Zr5TaSb3 in Immm, No. 71 was studied in r2SCAN, where its total magnetic moment per atom equals 0.00 Bohr magnetons per atom.
CsTbHgSe3 in Cmcm, No. 63 was studied in r2SCAN+rVV10 (remark: 4f moments left out), where its total magnetic moment per atom equals 0.00 Bohr magnetons per atom.
Within r2SCAN+U+rVV10, La10Cu7O22 in Cmmm, No. 65 is found to have a total magnetic moment per atom of 0.00 Bohr magnetons per atom.
AuIn11Si12Se36 in C2, No. 5 was studied in r2SCAN+rVV10, where its total magnetic moment per atom equals 0.00 Bohr magnetons per atom.
Within r2SCAN+rVV10, Ag2CdSiTeS3 in Cm is found to have a total magnetic moment per atom of 0.00 Bohr magnetons per atom.
Cu7GaAl6O14 in R-3, No. 148 was studied in r2SCAN, where its total magnetic moment per atom equals 0.00 Bohr magnetons per atom.
Ba4PoS3 in C2/m, No. 12 was studied in r2SCAN+rVV10, where its total magnetic moment per atom equals 0.00 Bohr magnetons per atom.
AcInO3 in Pnma, No. 62 was studied in HSE06, where its total magnetic moment per atom equals 0.00 Bohr magnetons per atom.
Sr3Bi4O9 in P21/m was studied in r2SCAN+rVV10, where its total magnetic moment per atom equals 0.00 Bohr magnetons per atom.
Ca2AcPI4 in P3m1, No. 156 was studied in r2SCAN, where its total magnetic moment per atom equals 0.00 Bohr magnetons per atom.
Within HSEsol, Bi12CuIn19O48 in P-1, No. 2 is found to have a total magnetic moment per atom of 0.00 Bohr magnetons per atom.
Cs3VTe4 in Pnma, No. 62 was studied in r2SCAN+rVV10, where its total magnetic moment per atom equals 0.00 Bohr magnetons per atom.
Within r2SCAN, TiRe2Si2 in I4/mmm is found to have a total magnetic moment per atom of 0.00 Bohr magnetons per atom.
Ag2PbMgS4 in I-4 was studied in r2SCAN, where its total magnetic moment per atom equals 0.00 Bohr magnetons per atom.
Within r2SCAN, Ba8Zr3Ta4O24 in P-3m1 is found to have a total magnetic moment per atom of 0.00 Bohr magnetons per atom.
Within r2SCAN, CuGaGe2N4 in I-4, No. 82 is found to have a total magnetic moment per atom of 0.00 Bohr magnetons per atom.
LaBiInGaO6 in Pc was studied in HSE06, where its total magnetic moment per atom equals 0.00 Bohr magnetons per atom.
Within r2SCAN+rVV10, Ta14W2Sb in I4/mmm, No. 139 is found to have a total magnetic moment per atom of 0.00 Bohr magnetons per atom.
ZnAl3SnN5 in I-4, No. 82 was studied in r2SCAN, where its total magnetic moment per atom equals 0.00 Bohr magnetons per atom.
In5As3P2 in Cmc21 was studied in r2SCAN, where its total magnetic moment per atom equals 0.00 Bohr magnetons per atom.
CsHfW2Si6N12 in P-62m, No. 189 was studied in r2SCAN, where its total magnetic moment per atom equals 0.00 Bohr magnetons per atom.
Within r2SCAN, RaAgAuGeS4 in P21212 is found to have a total magnetic moment per atom of 0.00 Bohr magnetons per atom.
LiSb4Te4 in P-3m1 was studied in r2SCAN+D4, where its total magnetic moment per atom equals 0.00 Bohr magnetons per atom.
Within r2SCAN, CaRhIn2 in Cmcm, No. 63 is found to have a total magnetic moment per atom of 0.00 Bohr magnetons per atom.